Computed values

formula & symmetry & system & theory & result \\
\hline
Bi2GaIn & Pmm2 & - & PBEsol & atomic volume 26.9 Å³/atom \\
KN3 & R-3m & - & HSE06 & computed energy band gap 5.39 eV \\
Ag5BrI4 & I4/mmm & -2% equibiaxial strain in (110) & DSH+SOC & computed energy band gap 2.20 eV \\
LiRuF6 & P312 & +1.2% biaxial strain in the (0001) plane & MS2 & maximum site-projected spin moment 2.124 μ_B \\
Pb2Se3Sr & P-3m1 & - & PET-MAD-S 1.6 (machine-learned potential) & single-crystal elastic constant C44 38.68 GPa; Poisson's ratio (Hill) 0.266; aggregate compressional wave velocity VP 3.487 km/s; polycrystalline shear wave velocity 1.970 km/s; Debye temperature from elastic constants 209.9 K \\
CsF6GeLi & P312 & under biaxial strain of +3% in the (0001) plane, other dimensions fixed & r2SCAN & ΔE vs. the undeformed cell 5.542 meV atom⁻¹; mean biaxial stress (tension positive) 1.645 GPa \\
FeLaMnSi2 & I-4m2 & - & r2SCAN & density of states N(E) averaged over approximately EF ± 0.2 eV 0.592 states/eV per atom; spin polarisation in the vicinity of the Fermi level -39.25 %; maximum site-projected spin moment 3.597 μ_B \\
InMg2Y3 & P4/mmm & at the lattice parameters of Y3Ag2In & PBEsol & phonon contribution to the basal-plane electrical resistivity at 300 K 78.17 μΩ cm; phonon-limited resistivity along the c axis at 300 K 67.94 μΩ cm; EPC constant λ 0.585; electron mean free path at 300 K 2.666 nm \\